Crystal  Space group  System  Theory  Remark  Result  measured
Na2 O6 Sn1 Te1  R3  +1% uniaxial strain along [0001]  PBEsol  -  E(ε) − E(0) 0.320 meV atom⁻¹; applied uniaxial stress (σ > 0 for tension) 0.771 GPa  -
Ca2 Cu1  I4/mmm  -  PBEsol  -  formation enthalpy -0.01 eV per atom  -
CdSnO3  P21/m  -  r²SCAN  without LO-TO splitting  highest optical phonon frequency at Γ 680 1/cm  -
Nb3 W2  I4/mmm  -  PBEsol  -  B0 233 GPa  -
Mg1 Pb4 Se1 Te4  C2/m  -  PBEsol  -  direction-averaged hole mass mh (harmonic mean) 0.153 m₀; G_Hill 25.07 GPa; E_Hill 63.89 GPa; ω_max(Γ) of the simulation cell 179.1 1/cm; νH 0.275; polycrystalline longitudinal sound velocity 3.221 km s⁻¹  -
Bi2 S2 Te1  I4/mmm  -  HISS  -  electronic density of states near the Fermi level (within about 0.2 eV) 0.182 states/eV per atom  -
Ir2 V1 Zn1  P4/mmm  -  r²SCAN  -  computed energy gap 0.00 eV  -
NiCu  Pm-3m  -  r2SCAN+rVV10  -  electronic density of states near the Fermi level (within about 0.2 eV) 1.384 states/eV per atom; average Fermi velocity 2.056 10⁵ m/s; spin polarization near EF -72.54 %; max. atomic spin moment ms 0.249 μB  -
cesium hexafluoroaurate(V) (CsAuF₆)  R3̄  -2% biaxial strain in the (10-10) plane  PBEsol  -  E(ε) − E(0) 1.261 meV atom⁻¹; mean biaxial stress (tension positive) -0.568 GPa  -
Br1 Cl3 Cs1 Rb1 Tl2  Pm  -  LAK  doubtful  direction-averaged hole mass mh (harmonic mean) 1.367 m₀  -
Ca6 S5 Se1  P6̄2m  -  HSE06  -  average electron effective mass 0.48 m₀  -
Ca2Zr2PbGeO10  P1  -  AM05  -  average electron effective mass 0.78 m₀  -
Sn2SiGe3  Imm2  -  rev-vdW-DF2  -  computed energy gap 0.00 eV  -
Al2 Ga1 N3  I4̄m2  -4.5% uniaxial strain along [001], other dimensions held  PBEsol  -  static dielectric constant 8.6  -
ordered AlP₀.₅Sb₀.₅  Pmc2₁  +2.4% uniaxial strain along [001]  r²SCAN  -  E(ε) − E(0) 5.940 meV atom⁻¹; applied uniaxial stress (σ > 0 for tension) 3.208 GPa  -
Au1 Bi1 O8 W2  P1̄  -  PBEsol  -  calculated density 8.996 g/cm³; nearest-neighbor distance averaged over all atoms 1.891 Å; a-axis lattice constant 5.084 Å; cell parameter along the b axis 6.037 Å; c-axis length 6.237 Å; average Au-site bond length (2 nearest neighbors) 1.978 Å  -
Pt2 S2 Se4 Sn1  Cm  -  r2SCAN+SOC  -  computed lowest direct bandgap 1.188 eV  -
Ga1 Ge3 Ti2  Amm2  +0.8% biaxial strain in the (001) plane  r²SCAN  without LO-TO splitting  highest optical phonon frequency at Γ 288 1/cm  -
Bi2O2S  Pnnm  +1% uniaxial strain along [001]  RS-DDH  -  computed lowest direct bandgap 1.926 eV  -
Cu1 Mo1 Zr2  P4/mmm  on the lattice of Zr2MoAu  r2SCAN+SOC  -  electronic density of states near the Fermi level (within about 0.2 eV) 0.927 states/eV per atom; average Fermi velocity 3.641 10⁵ m/s  -
Al1 Au1 Ti1  F4̄3m  on the lattice of HfAuAl  PBEsol0  -  computed energy gap 1.66 eV  -
Al1 In5 P4 Sb2  P3m1  +1.5% uniaxial strain along [1-100], other dimensions held  SevenNet-l3i5 (machine-learned potential)  without LO-TO splitting  highest optical phonon frequency at Γ 406 1/cm  -
Pb1 Y1 Zr1  P4/nmm  -  PBEsol  -  average volume per atom 25.9 Å³ per atom  -
Ga1 In2 N3  Imm2  -  HSE06  -  computed energy gap 1.05 eV  -
Ga1 In6 N8 Y1  P3m1  -  r²SCAN  -  average electron effective mass 0.08 m₀  -
Ga1 O3 Sn1  P3̄1m  -  PET-OMat-S (machine-learned potential)  -  average volume per atom 15.3 Å³ per atom  -
rock-salt ZnO  Fm-3m  +1.8% shear strain between [110] and [001]  HSE03  -  computed lowest direct bandgap 3.550 eV  unstrained ZnO (wurtzite, P63mc): band gap 3.37 eV
In2GaAlP4  P3m1  at 4 GPa  GFN1-xTB (tight binding)  -  lowest q = 0 optical phonon frequency ν_opt (minus sign if imaginary) 33.62 1/cm  -
Ag1 Ga1 O8 Se2  C2/m  -1% biaxial strain in the (001) plane  PBEsol  without LO-TO splitting  highest optical phonon frequency at Γ 918 1/cm  -
zinc orthosilicate-III  -  +1% biaxial strain in the (010) plane  r²SCAN  -  static dielectric constant 6.4  unstrained Zn2SiO4 (willemite, R-3): static permittivity 6.6 (ceramic, at microwave frequency)
C2 Si2 Ti3 V1  Pm  -  HSE06  -  formation enthalpy -0.77 eV per atom  -
FeB-type hafnium monosilicide  -  +1% biaxial strain in the (100) plane  PBEsol  without LO-TO splitting  highest optical phonon frequency at Γ 400 1/cm  -